Simulation summary

[r2SCAN meta-GGA] Zn₉Ir₁₅Co₈ [P6̄m2]: mean atomic volume = 13.3 Å³/atom